Computed values

According to r2SCAN, ScHf2Ge3 [Pnma] has a shear modulus of 56 GPa and a Young's modulus of 146 GPa. At the HSE06 level, BaLaFeTiO6 [Pma2] shows a computed band gap of 2.7 eV. At the PBE0 level, a neutral vacant O site (Va_O) in Li2BeO2 [I-42d] shows a change of the net moment by a vacancy of 0.00 μB. At the r2SCAN level, PbRh3O6 [Cmcm] shows a computed band gap of 0.0 eV. According to HSE06, Zn2GeSiP4 [I-4] has a computed least direct gap of 2.05 eV. At the r2SCAN level, KBaSrYTi4O12 [Amm2] shows a depth of the self-trapped electron's level of 0.65 eV, an electron self-trapping energy of 0.06 eV and a depth of the level of an electron self-trapped on Ti of 0.65 eV. At the r2SCAN level, Y5Pt7Se2 [I4/mmm] shows an energy of formation of -1.4 eV/atom. At the r²SCAN+rVV10 level, MgTa6Se3 [I4/mmm] shows a density of 11.58 g/cm³, an energy above competing phases of 124 meV/atom, a cohesive energy of 6.50 eV/atom and a states at Fermi level of 0.56 per eV per atom.